DFT results

formula & symmetry & system & method & density of states within about 0.2 eV of the Fermi level [states/eV per atom] & spin polarisation near the Fermi level [%] & largest spin moment on one atom [μB] \\
\hline
Fe4Co5(1 1 0) surface & I4/mmm & 11.9 Å slab & EV93 & 0.737 & -65.26 & 2.930 \\